First-principles data

Calculations on Si8CGe7 in Pm, No. 6 with HISS yield a N(E) within ~0.4 eV of E_F of 0.022 states/eV per atom.
Calculations on the Pb_{Al} defect in low-cristobalite AlPO4 in C2221, No. 20 (1 in 4) with MACE-MPA-0+D3(BJ) (machine-learned potential) yield a substitutional energy of 6.17 eV.
With r2SCAN, we obtain for the Li_{Cu} defect in CaCu6O8 in Fm-3m, No. 225 (1 in 24) (remark: doubtful: a missing or small moment may come from starting with too little spin, or none) a N(E) within ~0.4 eV of E_F of 0.428 states/eV per atom.
With rev-vdW-DF2, we obtain for the (001) surface of Nb5GaSn2 in C2/c (11.5 Å film) an electron work function of 4.28 eV.
Calculations on the Pb_{Al} defect in KAlSiO4 in I-4, No. 82 (1 in 4) with r2SCAN yield a total spin moment per cell of 1 Bohr magnetons and a maximum atom-resolved spin moment of 0.194 Bohr magnetons.
With PBEsol, we obtain for the Zn_{Tl} defect (site 1 of 2) in RbScTl2Cl6 in R3, No. 146 (25% Zn) an average distance from the dopant site to its 6 nearest neighbors of 2.905 Å and a relative change in volume per atom of -9.722 %.
With LDA, we obtain for SnGeTe2S2 in C2, No. 5 an atomic volume of 29.3 Å3/atom.
Calculations on the (110) surface of ScSbSe in P4/nmm (8.0 Å film) with PBEsol yield a γ_surf of 0.58 J/m².
With LDA, we obtain for Y2SnC in R-3m, No. 166 a N(E) within ~0.4 eV of E_F of 0.350 states/eV per atom.
With vdW-DF2, we obtain for Pb substituting for Na (site 2 of 2) in Na3LiI4 in Cmmm (1 in 12) a total spin moment per cell of 0.999 Bohr magnetons and a maximum atom-resolved spin moment of 0.302 Bohr magnetons.
Calculations on Ti substituting for Ga in chalcopyrite AgGaSe2 in I-42d (1 in 8) with r2SCAN yield a substitutional energy of -0.82 eV.
Calculations on a (10-10) slab of CaPt2In in P63/mmc, No. 194 (7.9 Å film) with mBEEF (remark: doubtful: it includes the strain energy of another functional's geometry) yield a γ_surf of 1.21 J/m².
Calculations on the Li_{Cu} defect in IrRhCuSi in F-43m, No. 216 (1 in 8) with LDA yield a N(E) within ~0.4 eV of E_F of 0.409 states/eV per atom.
Calculations on Ca2WO5 in C2, No. 5 with PBEsol (remark: without LO-TO splitting) yield a maximum zone-center phonon frequency (no LO-TO splitting) of 815 1/cm.
With r2SCAN+rVV10, we obtain for the Mg_{Ba} defect in Ba2LaTaO6 in R-3, No. 148 (1 in 6) a substitutional energy of 2.27 eV.
Calculations on the Sr_{Pb} defect (site 3 of 3) in Pb3HfZr2O9 in P3m1, No. 156 (1 in 9) with r2SCAN yield a lattice parameter a of 5.878 Å, a cell parameter along the c axis of 7.308 Å, an average distance from the dopant site to its 3 nearest neighbors of 2.626 Å and a relative change in volume per atom of -0.308 %.
Calculations on a freestanding sheet of AlSiTe in R-3m, No. 166 (2 layers) with LDA+SOC yield an electron affinity (EA) of 3.78 eV.
Calculations on the Ga_{Ge} defect in HfCoGe in P4/nmm, No. 129 (1 in 8) with HISS yield a N(E) within ~0.4 eV of E_F of 0.404 states/eV per atom.
Calculations on the Vac_{Si}^{0} defect (10-fold site) in ZrTiPt2Si2 in R3m, No. 160 (24-atom cell) with HSE06 yield a calculated largest E_g near the Fermi energy of 0.514 eV and a calculated HOMO-LUMO gap of 0.000 eV.
With LDA, we obtain for Ti4TaN4 in I4/m, No. 87 a N(E) within ~0.4 eV of E_F of 0.434 states/eV per atom.
With MVS, we obtain for a (100) slab of SrRh2Zn2 in I4/mmm, No. 139 (10.6 Å film) a N(E) within ~0.2 eV of E_F of 0.564 states/eV per atom.
Calculations on Ga6N2As3Sb in Pmm2, No. 25 with PET-OMat-S (machine-learned potential) yield a Debye temperature from elastic wave velocities of 342.3 K.
Calculations on a neutral Li interstitial in WO3 in P-421m (32-atom cell, W-rich) with PBEsol yield a ΔE_f of -2.47 eV.
Calculations on the Bi_{S} defect (site 5 of 6) in HgZn5S6 in P3m1, No. 156 (1 in 24) with PBEsol (remark: doubtful: the moment doesn't fit the electron count, so bands are partly filled on this k-mesh) yield a total spin moment per cell of 0.556 Bohr magnetons and a maximum atom-resolved spin moment of 0.124 Bohr magnetons.
With vdW-DF3-opt1, we obtain for a (110) slab of TaNbW2 in P4/mmm, No. 123 (11.3 Å film) a N(E) within ~0.2 eV of E_F of 0.802 states/eV per atom.
Calculations on a (001) slab of Sr3SeTe2 in Immm, No. 71 (6.9 Å film) with SevenNet-l3i5 (machine-learned potential) yield a γ_surf of 0.53 J/m².
With SCAN+rVV10, we obtain for the Vac_{Cu}^{0} defect (next to 10 Cu and 2 Rh) in RhCu5 in R32, No. 155 (24-atom cell, Cu-rich) (remark: doubtful: it includes the strain energy of another functional's geometry) a ΔE_f of 1.28 eV.
With HISS, we obtain for a (100) slab of Cd2SnSiP4 in I-4, No. 82 (11.5 Å film) a calculated bandgap energy of 1.71 eV.
Calculations on a neutral Ag vacancy (6-fold site) in SrAg5 in F-43m (24-atom cell) with HSE12 yield a N(E) within ~0.4 eV of E_F of 0.275 states/eV per atom.
With r2SCAN, we obtain for Hf4Ir4Co2Ni2AlGa3 in Fmm2, No. 42 a magnetic moment per atom of 0.18 μB per atom.
Calculations on GaAlS3 in Pnma with vdW-DF2 yield a calculated lowest direct bandgap of 2.784 eV.
Calculations on TaNbCrFe in P4mm, No. 99 with PET-OMat-S (machine-learned potential) yield an isotropic shear modulus μ (Hill approximation) of 72.51 GPa, an E_Hill of 194.0 GPa, an elastic constant C11 of 328.4 GPa, an elastic constant C12 of 137.2 GPa, an elastic constant C13 of 127.2 GPa and an elastic constant C33 of 355.8 GPa.